Simulation summary

Formula & Space group & Case & Theory & Hole mass (harmonic mean over directions) [m_e] \\
\hline
CdZn4S5 & P3m1 & +2% biaxial strain in the (0001) plane & mBJ & 0.938 \\